| Formula | Symmetry | Case | Functional | Electronic density of states near the Fermi level (within about 0.2 eV) [states/eV per atom] | Spin polarization near the Fermi level [%] | Largest on-site spin moment [Bohr magnetons] |
|---|---|---|---|---|---|---|
| BaCo2Sn2 | I4/mmm | keeping the BaIr2Sn2 lattice | vdW-DF-cx | 0.812 | 24.80 | 0.305 |